Simulation summary

| Crystal | Space group | Method | Result |
|---|---|---|---|
| Ta2WS6 | C2/m, no. 12 | r²SCAN+rVV10 | elastic modulus c11 61.3 GPa; elastic modulus c12 18.3 GPa; elastic modulus c13 54.8 GPa; elastic modulus c22 162 GPa; elastic modulus c23 19.6 GPa; elastic modulus c33 87.9 GPa |
| LaRhH4 | Immm, no. 71 | r2SCAN | volume per atom 11.0 Å³ per atom |
| HfTiN2 | P4/mmm | r2SCAN | magnitude of C_Q(Ti) 2.90 MHz; highest zero-field quadrupole resonance frequency of the Ti nuclei 0.621 MHz |
| La6GeS4 | Cmcm, no. 63 | r²SCAN+rVV10 | average QTAIM charge of La 1.39 e; average QTAIM charge of Ge -2.01 e; average QTAIM charge of S -1.59 e |
| Ca4Mg3 | R-3, no. 148 | r2SCAN | bulk modulus B_0 24 GPa |
| KSc(CO3)2 | R-3 | r²SCAN shifted to the HSE06 gap | long-wavelength refractive index 1.64; ε_∞ 2.69; refractive index at a wavelength of 589 nm 1.66; static electronic birefringence 0.184; Δn at 589 nm 0.194; Abbe coefficient 50 |
| Ta4Nb3Zn | P4/mmm | r2SCAN | ratio of absorption cross-section to particle volume for a small sphere suspended in water at wavelengths of 400 to 700 nm 15 μm²/μm³; ratio of absorption cross-section to particle volume for a small sphere suspended in water at wavelengths of 700 to 1350 nm 4.1 μm²/μm³ |
| Y3Rh2AuIn3 | P-62m | r2SCAN | volume per atom 21.7 Å³ per atom |
| Ag5Bi2Br12 | P-1, no. 2 | r²SCAN+rVV10 | mean atoms-in-molecules (AIM) basin volume for Ag 19.9 Å³; mean atoms-in-molecules (AIM) basin volume for Bi 21.8 Å³; mean atoms-in-molecules (AIM) basin volume for Br 33.9 Å³ |
| SrLaBi | P4/nmm, no. 129 | r²SCAN+rVV10 | ratio of absorption cross-section to particle volume for a small sphere suspended in water at wavelengths of 400 to 700 nm 11 μm²/μm³; ratio of absorption cross-section to particle volume for a small sphere suspended in water at wavelengths of 700 to 1350 nm 6.8 μm²/μm³ |
| C30H30Gd2N2O16 | P-1, no. 2 | r²SCAN+rVV10 | net magnetization 0.09 Bohr magnetons per atom |
| MgAu5 | P-62m, no. 189 | r2SCAN | unscreened free-carrier plasma energy ħω_p 7.60 eV; lowest unscreened intraband plasma energy over electric-field directions 7.30 eV; LSPR quality factor −ε′/ε″ (λ = 633 nm) 2.5; solar absorptivity of the opaque material 21 %; luminous transmittance T_lum for a 10 nm thin film 46 %; width of the energy range where the principal components of Re ε differ in sign 0.00 eV |
| InV2Cl6 | P-31m, no. 162 | r2SCAN | average on-site plus induced spin moment μ_s per V 2.51 Bohr magnetons |
| C9H21AuBr5P | Cc, no. 9 | r²SCAN+rVV10 | 4p orbital population per Br atom (occupied states) 5.3; occupied Br 4p band centre relative to the VBM -1.50 eV |
| TlOsOBr4 | C2/m | r²SCAN+rVV10 | real part of the dielectric function at 633 nm 1.9; dielectric loss factor ε″ at 633 nm wavelength 3.0 |
| Y3Rh2Ga4 | C2/m, no. 12 | r2SCAN | bulk modulus B_0 92 GPa |